First-principles data

Within r²SCAN+rVV10, La4GeAsS2 in P2/m is found to have a real permittivity ε′ at 633 nm of 5.1 and an imaginary part of the dielectric function at 633 nm of 6.1. Within r²SCAN, LaPd4Cu in Cmmm is found to have a main component Vzz of the EFG tensor at La of 10.0 ×10²¹ V/m², an EFG asymmetry parameter η at the La site of 0.06, a La quadrupolar coupling magnitude of 50.0 MHz, a highest La NQR frequency of 10.7 MHz, a main component Vzz of the EFG tensor at Cu of -3.92 ×10²¹ V/m² and an EFG asymmetry parameter η at the Cu site of 0.85. BaAu2GaGe in I-4m2 was studied in r²SCAN, where its theoretical band gap with SOC equals 0.00 eV. Within r²SCAN, CaZrPt2As2 in P6_3/mmc is found to have a modulus of rigidity of 35.3 GPa, an elastic modulus of 95.4 GPa, a Poisson's ratio ν of 0.35, a theoretical density of 9.40 g/cm^3, a modulus of hydrostatic compression of 98.0 GPa and a Ranganathan–Ostoja-Starzewski anisotropy index of 1.2. Within r²SCAN, Ta3Mn7FeAl in P3m1 is found to have a magnetization M of 0.0 Bohr magnetons per atom. Within r²SCAN+U, BiMn2O6 in P-31m is found to have a theoretical lowest direct bandgap of 0.81 eV and a theoretical band gap with SOC of 0.45 eV. Li5MnH8 in Cmmm was studied in r²SCAN, where its E_above_hull equals 27 meV atom⁻¹, its cohesive energy per atom equals 2.45 eV per atom and its theoretical density equals 1.32 g/cm^3. Fe2CoNi8 in C2/m was studied in r²SCAN, where its nearest-neighbour Co–Ni distance equals 2.44 Å, its nearest-neighbour Fe–Ni distance equals 2.45 Å and its nearest-neighbour Ni–Ni distance equals 2.46 Å.